Simulation summary

Compound & Case & Theory & z(Pd) − z(top atoms of clean surface) [angstrom] & Pd off-centering distance [angstrom] & Nearest-neighbor Pd–Ni distance [angstrom] & Nearest-neighbor Pd–Si distance [angstrom] & Bader effective charge of Pd [e] & Largest atomic displacement in the host lattice [angstrom] \\
\hline
Pd substituting for one Si atom at a depth of 2.5 Å in Ni/Si-terminated NiSi(111) & c > a > b cell setting & rev-vdW-DF2 & -2.19 & 0.30 & 2.54 & 2.59 & -0.38 & 0.76 \\